When AlGaP₂ [P3m1] (at 0.5 gigapascals) is calculated with PBE+D3(BJ) (remark: without LO-TO splitting), the top zone-centre optical mode is 449 cm-1.